the gas-phase dissociative electron attachment e⁻ + OsO2Cl2 → OsO2Cl + Cl⁻ was studied in PBE0-D3(BJ)//ωB97X-D3(BJ) (remark: not checked against measurements), where its thermochemical threshold energy at 0 K equals -0.97 eV.
the gas-phase electron-impact dissociative ionization e + Fe(C2H4)(CO)3 → Fe(C2H4)(CO)2⁺ + CO + 2e was studied in B2GP-PLYP-D3(BJ)//ωB97X-D3(BJ) (remark: not checked against measurements; a ground state's spin is unsure; spin-contaminated), where its thermochemical threshold energy at 0 K equals 7.84 eV.
Within B2GP-PLYP-D3(BJ)//ωB97X-D3(BJ), the gas-phase dissociative electron attachment e⁻ + GeCl2(SMe2) → GeCl2⁻ + Me2S (remark: not checked against measurements) is found to have a thermochemical threshold energy at 0 K of -0.55 eV.
the gas-phase ion-pair formation e⁻ + P(OMe)3 → P(OMe)2⁺ + OCH3⁻ + e⁻ was studied in ωB97M-V//ωB97X-D3(BJ) (remark: not checked against measurements), where its thermochemical threshold energy at 0 K equals 8.84 eV.